Task: estimate the PBEsol result for interstitial zirconium (Zr_i) diffusion in monoclinic hafnia (path: the lowest for long-range travel along one line, charge +4) (remark: a rival form or path lies close; not checked against measurements).
Answer: migration volume (positive if pressure raises the barrier) 8.8 Å^3, dE_m/dε for in-plane biaxial strain, (001) plane (ε > 0 in tension) 38 meV/% and strain derivative of the migration barrier for uniaxial stress along [100] (tensile strain positive) -76 meV/%